First-principles data

With DFT (r2SCAN), we obtain for an O atom (bonded to 2 In and 2 Ga; 3.95 Å from the defect) at interstitial H (charge +1; as a hydroxyl; nearest metals Ga at 2.4 Å, In at 2.6 Å, Ga at 2.7 Å, Ga at 2.9 Å and Ga at 3.0 Å) in amorphous oxide of In and Ga in the atomic ratio 1:5 (remark: not checked against measurements; a learned potential made the glass; without the cell's charged background, about 0.2 eV higher per unit of positive charge; with the core hole its sign may differ) an O 1s binding energy shift in the initial-state approximation, relative to the O mean in the pristine film of 0.28 eV and an initial-state contribution to the O 1s binding energy shift, referenced to the same atom with no defect present of 0.09 eV.